First-principles data

[PBEsol (partly with r²SCAN force constants) + T-matrix and Boltzmann transport] 4H-SiC [P63mc], interstitial Cu, 4H polytype, charge +1, no free-carrier scattering, 1e20 defects/cm³, averaged over directions (remark: the same calculation in r2SCAN missed its lab check on dopants that give free carriers; the defect's scattering is probably a little low; from a small supercell, whose images affect the defect strongly): lattice thermal conductivity at 300 K (free paths limited by boundaries to 20 nm) = 24.8 W/(m K), lattice thermal conductivity at 300 K (free paths limited by boundaries to 100 nm) = 52.4 W/(m K), lattice thermal conductivity at 300 K (free paths limited by boundaries to 1000 nm) = 88.4 W/(m K)